At the B2GP-PLYP-D3(BJ)//ωB97X-D3(BJ) level, the gas-phase dissociative ionization e⁻ + Ti(CF3)(OMe)3 → Ti(CF3)(OMe)2⁺ (rearranged) + OCH3 + 2 e⁻ (remark: not checked against measurements) shows a thermodynamic threshold energy at 0 K of 10.11 eV. At the a collision-limit estimate on r²SCAN-D4//PBE0-D3(BJ) level, the gas-phase reaction ZnMe(O2CH) → ZnMe + O2CH (remark: not checked against measurements) shows an upper-bound log10 k(p→∞) at 200 °C, with k in s⁻¹ of -26.7, an upper-bound log10 k(p→∞) at 300 °C, with k in s⁻¹ of -18.9 and an upper-bound log10 k(p→∞) at 400 °C, with k in s⁻¹ of -13.3. According to DD-RSH-CAM, Mo replacing Ti (Mo<sub>Ti</sub>) in tetragonal BaTiO<sub>3</sub> (remark: the perfect host is probably unstable at 0 K) has a PL band width W(300 K) for hole capture by the +1 state of 0.79 eV. According to DFT (r2SCAN), interstitial O<sub>2</sub> in a-InGaZnO with In:Ga:Zn = 3:1:1 (charge -1, as a superoxide ion, with O bonded to In at 2.39 Å, and O bonded to In at 2.24 Å, Ga at 2.30 Å) (remark: a learned potential made the glass) has an internuclear separation of the bonded O–O pair of 1.321 Å, a highest harmonic vibrational frequency of the defect atoms (host fixed) of 1177 1/cm and a Bader charge averaged over those O atoms of -0.40 e. At the rev-vdW-DF2 level, transfer of one H atom from adsorbed cyclo[CH<sub>2</sub>CH<sub>2</sub>CH<sub>2</sub>CH<sub>2</sub>CHCH] to the surface, giving cyclo[CH<sub>2</sub>CH<sub>2</sub>CH<sub>2</sub>CHCHCH]*, on the silicon-terminated (110) facet of Mo<sub>5</sub>Si<sub>3</sub> (remark: not checked against measurements) shows a reaction energy with each species adsorbed separately of 0.19 eV. According to RPBE//r²SCAN+rVV10, the reaction O-H* + InMe3 → O-InMe2* + CH4 (first ligand exchange) on OH-covered bixbyite In<sub>2</sub>O<sub>3</sub>(111), bridging OH site density 3.4 per nm² (1.78 nm² cell) (remark: not checked against measurements) has an adsorption energy before reaction (negative if bound) of -0.02 eV, an E(separated products) − E(separated reactants) of -0.56 eV, an energy of the separated products relative to the separated reactants, at the best site found of -1.34 eV, an energy of reaction from isolated reactants to adsorbed products, before any product desorbs of -0.41 eV and a ΔE<sub>des</sub> of the gaseous product of -0.16 eV. At the r²SCAN-D4//ωB97X-D3(BJ) level, the gas-phase dissociative electron attachment e⁻ + HfCp2(OH)2 → HfCp(OH)2 + Cp⁻ (remark: not checked against measurements) shows a thermodynamic threshold energy at 0 K of 1.82 eV. At the B2GP-PLYP-D3(BJ)//ωB97X-D3(BJ) level, the gas-phase dissociative electron attachment e⁻ + ZrF4(SMe2) → ZrF3(SMe2)⁻ + F (remark: not checked against measurements; a ground state's spin is unsure) shows a thermodynamic threshold energy at 0 K of 6.27 eV. According to r²SCAN+rVV10, an orthorhombic (Pca2_1) ZrO<sub>2</sub>(001) ferroelectric capacitor with Ir(111) electrodes at zero bias (8 cation planes thick, fcc Ir strained to fit the film, abrupt single-domain model, polarization counted from cubic fluorite, at the interface that the polarization points away from) (remark: not checked against measurements; the electrode is strained by up to 6.2%; the film reconstructed here) has a N<sub>contacts</sub>/A for O(film)–Ir(electrode) of 7.5 per nm², a shortest O(film)–Ir(electrode) distance of 1.97 Å, a mean separation of film O and electrode Ir atoms in contact across the interface of 2.01 Å, a N<sub>contacts</sub>/A for Zr(film)–Ir(electrode) of 22.5 per nm², a shortest Zr(film)–Ir(electrode) distance of 3.12 Å and a mean separation of film Zr and electrode Ir atoms in contact across the interface of 3.52 Å. According to PBEsol + Boltzmann transport with a constant mean free path, Rh<sub>3</sub>Bi<sub>2</sub>S<sub>2</sub> (space group #12) (r2SCAN structure, axes c < b < a) (remark: the same calculation in r2SCAN missed its lab check; a component's sign depends on the scattering that is assumed; so anisotropic that a polycrystal's value can lie far from the mean) has a direction-averaged ordinary low-field Hall coefficient R<sub>H</sub> at 295 K (negative for electrons) of -3.45 ×10⁻¹⁰ m³/C. At the HSE06 (relaxed in HSE06) + transition-state theory with r²SCAN prefactors level, an O vacancy in amorphous In-Ga-Zn oxide (In:Ga:Zn = 4:2:3) (168-atom sample no. 6) (remark: a learned potential made the glass; not checked against measurements; corrected for the glass's own relaxation) shows a log10 of the defect diffusion coefficient in cm²/s for charge state +2 at 100 °C of -17.4, a log10 of the defect diffusion coefficient in cm²/s for charge state +2 at 200 °C of -13.8, a log10 of the defect diffusion coefficient in cm²/s for charge state +2 at 300 °C of -11.6 and a log10 of the defect diffusion coefficient in cm²/s for charge state +2 at 400 °C of -10.1. According to harmonic transition-state theory on r²SCAN+rVV10//rev-vdW-DF2, Al(C<sub>2</sub>H<sub>5</sub>)<sub>3</sub>Cl(ads) → Al(C<sub>2</sub>H<sub>5</sub>)<sub>3</sub>(ads) + Cl(ads) on Al<sub>3</sub>Sc(111) with mixed Al/Sc termination (remark: the same calculation in rev-vdW-DF2 missed its lab check on barriers; the barrier may be too low, as DFT didn't follow the whole path) has a log10 k<sub>fwd</sub> (s⁻¹) at 200 °C of 10.6, a log10 k<sub>fwd</sub> (s⁻¹) at 300 °C of 10.9, a log10 k<sub>fwd</sub> (s⁻¹) at 400 °C of 11.1 and a log10 of the backward rate constant in site⁻¹ s⁻¹ at 300 °C and unit coverages of 6.8. According to ωB97M-V//ωB97X-D3(BJ), the gas-phase ligand exchange Ru(CH3)Cp(CO)2 + BH3 → RuHCp(CO)2 + BH2CH3 has an Eckart tunnelling correction κ for the highest-energy TS at 100 °C of 1, an Eckart tunnelling correction κ for the highest-energy TS at 200 °C of 1, an Eckart tunnelling correction κ for the highest-energy TS at 300 °C of 1 and an Eckart tunnelling correction κ for the highest-energy TS at 400 °C of 1. According to r²SCAN+rVV10, a wurtzite AlN(0001) film sandwiched between C-terminated TaC(111) electrodes under short-circuit conditions (8 cation planes thick, rock-salt TaC strained to fit the film, abrupt single-domain model, planes counted from the interface that the polarization points away from) (remark: not checked against measurements) has a DOS at the Fermi level in cation layer 7 of 0.00054 per eV per cation and a DOS at the Fermi level in cation layer 8 of 0.0037 per eV per cation. According to DD-RSH-CAM, Sb replacing Be (Sb<sub>Be</sub>) in wurtzite BeO (space group #186) has a shortest Sb–O bond length, q = -3 of 2.09 Å, a magnitude of the Sb displacement from its lattice site for defect charge -3 of 0.63 Å, a shortest Sb–Be bond length, q = -5 of 2.31 Å and a magnitude of the Sb displacement from its lattice site for defect charge -5 of 0.13 Å. According to r²SCAN + transition-state theory, interstitial H<sub>2</sub> in a-InGaZnO with In:Ga:Zn = 2:3:1 (mean over sites beside voids) (remark: a learned potential made the glass; not checked against measurements) has a common logarithm of the H<sub>2</sub> jump rate over the lowest barrier, per second, 100 °C, charge state 0 of -1.3, a common logarithm of the H<sub>2</sub> jump rate over the lowest barrier, per second, 250 °C, charge state 0 of 2.7 and a common logarithm of the H<sub>2</sub> jump rate over the lowest barrier, per second, 400 °C, charge state 0 of 4.9. According to optB88-vdW//rev-vdW-DF2, the dissociation of Mo(NH<sub>2</sub>)(OH)* into Mo(NH<sub>2</sub>)* and OH* on Mo/N-terminated β-Mo<sub>2</sub>N(001) (remark: this method puts whole depositions too far uphill; the program warned about an electronic state) has a reaction energy with each species adsorbed separately of 1.13 eV. According to B3LYP-D4/C-PCM with no outer waters, aqueous [AlF3(OH)]⁻ (tetrahedral, singlet) has an O–H distance for the bond involving the most positive hydrogen atom of 0.967 Å, a ZPE of 51.6 kJ mol⁻¹ and a number of atoms coordinated to Al of 4. According to DFT (r2SCAN), an O atom (bonded to 1 In and 2 Zn at 1.87 to 2.08 Å) in low-density a-InGaZnO<sub>4</sub> (ρ = 5.53 g/cm³) (defect-free, quenched sample 8) (remark: such values missed their lab check; a learned potential made the glass) has a ¹⁷O NMR quadrupolar coupling parameter C_Q of 4.40 MHz and a η<sub>Q</sub> of 0.56. According to ωB97M-V/SMD//B3LYP-D4, the first transition state in the aqueous cleavage of the Hf-O bond of HfF3-OSi(OH)3 (a cluster model of a silicate of Hf) by H2O2 (keeping its O-O bond) (3 further explicit waters, etchant at 1 mol/L, a path on which the metal first binds the new group; at this point: Hf-O forms) has a Wiberg bond order (WBO) of the hafnium–oxygen bond to the leaving group of 0.65, a partial charge on the central Hf from IAO population analysis of 1.85 e, a partial charge on the leaving oxygen from intrinsic atomic orbital analysis of -0.99 e and a forming-bond Hf–O Wiberg index of 0.12. At the HSE06 on r²SCAN geometries (VASP) level, interstitial helium at the (0001) quadruple Shockley stacking fault, (4,4) in Zhdanov notation, in SiC (space group #186) (4H polytype, Zhdanov numbers counted towards the Si face, charge 0) (remark: not checked against measurements) shows a segregation energy at the most favorable site in or next to the fault (negative if bound) of -0.004 eV. According to r²SCAN+rVV10, tetragonal (P42/nmc) ZrO2 with Ca on 3.12% of the cation sites and compensating vacancies on 1.56% of the O sites (clamped to the polar phase's (111) plane at -3% biaxial strain, in its own lowest orientation, one quasi-random Zr31CaO63 cell) (remark: the tetragonal cell is distorted, and is tetragonal only on average) has a volumetric mass density of 5.865 g cm⁻³ and an effective frequency of the polar phonons of 256 1/cm. According to B2GP-PLYP-D3(BJ)//ωB97X-D3(BJ), the dissociation of ReOF<sub>2</sub> into ReF<sub>2</sub> and O in the gas phase (remark: not checked against measurements) has a ΔE<sub>diss</sub>(0 K) of 7.02 eV. According to scalar-relativistic r²SCAN, an isolated pair of neutral Br and Hf atoms (lowest electronic state found, relative to the separate atoms) (remark: not checked against measurements; lacks spin-orbit coupling, which matters here) has a potential energy of interaction with the atoms 1.1 Å apart of 129.9 eV, a potential energy of interaction with the atoms 1.2 Å apart of 84.87 eV, a potential energy of interaction with the atoms 1.3 Å apart of 55.52 eV, a potential energy of interaction with the atoms 1.4 Å apart of 35.69 eV, a potential energy of interaction with the atoms 1.5 Å apart of 22.19 eV and a potential energy of interaction with the atoms 1.6 Å apart of 13.05 eV. According to r²SCAN+rVV10, monoclinic (P21/c) HfO<sub>2</sub> where Y and Gd occupy 6.25% and 6.25% of the cation sites and compensating vacancies occupy 3.12% of the O sites (stress-free, one quasi-random Hf28Y2Gd2O62 cell) (remark: not checked against measurements) has a minimum pseudocubic lattice parameter of 5.144 Å, a b<sub>pc</sub> (a<sub>pc</sub> ≤ b<sub>pc</sub> ≤ c<sub>pc</sub>) of 5.204 Å and a pseudocubic long-axis length of 5.300 Å. According to transition-state theory on ωB97M-V//PBE0-D3(BJ), the gas-phase reaction Se(OMe)2 → SeH(OMe) + HCHO (remark: not checked against measurements) has a log10 of the first-order rate coefficient at the high-pressure limit, in s⁻¹, at 200 °C of -9.8, a log10 of the first-order rate coefficient at the high-pressure limit, in s⁻¹, at 300 °C of -5.8 and a log10 of the first-order rate coefficient at the high-pressure limit, in s⁻¹, at 400 °C of -2.9. According to B2GP-PLYP-D3(BJ)//ωB97X-D3(BJ), the EI fragmentation C<sub>2</sub>F<sub>5</sub> + e⁻ → [CF<sub>2</sub>]⁺ + CF<sub>3</sub> + 2e⁻ (gas phase) (parent molecule: pentafluoroethyl radical) (remark: not checked against measurements) has a thermodynamic threshold energy at 0 K of 13.67 eV. According to r²SCAN+rVV10, a 6-atom Ta cluster on monolayer 1T-HfS2 (lowest form found, unreacted with the surface) (remark: this method missed its lab check; a much lower form may have been missed; rests on an intact structure that is metastable against reacting with the surface) has an energy cost of dividing into two surface-bound clusters with 3 and 3 atoms of 4.33 eV. According to BEEF-vdW on rescaled rev-vdW-DF2 geometries, a substitutional F impurity at a lattice site 2.2 Å beneath the (110) surface of Nb (F relaxes off the site) (remark: the same calculation in rev-vdW-DF2 missed its lab check on pure metals) has a substitution energy ΔE<sub>sub</sub> (F source: HF gas minus 0.5 H<sub>2</sub>, Nb sink: solid Nb) of 2.17 eV and a segregation energy ΔE<sub>seg</sub> referenced to a like site 4.6 Å beneath the surface (negative values favour this site) of 0.19 eV. According to PBEsol (partly with r²SCAN force constants) + T-matrix and Boltzmann transport, Ti replacing Mg (Ti<sub>Mg</sub>) in MgO (charge +2, no free-carrier scattering, 1e20 defects/cm³) (remark: the same calculation in r2SCAN missed its lab check on dopants that give free carriers; the defect's scattering is probably a little low) has a k<sub>L</sub> (T = 200 K) of 65.5 W/m-K, a k<sub>L</sub> (T = 400 K) of 32.7 W/m-K and a k<sub>L</sub> (T = 600 K) of 21.5 W/m-K. At the r²SCAN+rVV10 level, NH<sub>2</sub>/NH-terminated β-Si<sub>3</sub>N<sub>4</sub>(0001) (6.0/6.0 per nm²) after swapping 0.7 NH<sub>2</sub> per nm² for Br (1.50 nm² cell) shows a number of broken back bonds per cell of 0.0. According to PBEsol + transition-state theory with r²SCAN vibrations, HfSi (space group #62) (0.2 at.% excess Si) (remark: the same calculation in r2SCAN missed its lab check on diffusion in compounds; a lower path may exist) has an E<sub>a</sub> of the formula-unit net-transport diffusivity (not tracer) at 300 °C, ∥ a of 4.59 eV, a base-10 logarithm of the formula-unit diffusion coefficient for net, non-tracer transport parallel to a, in cm²/s, at 100 °C of -65.3, a base-10 logarithm of the formula-unit diffusion coefficient for net, non-tracer transport parallel to a, in cm²/s, at 300 °C of -43.9 and a base-10 logarithm of the formula-unit diffusion coefficient for net, non-tracer transport parallel to a, in cm²/s, at 400 °C of -37.8.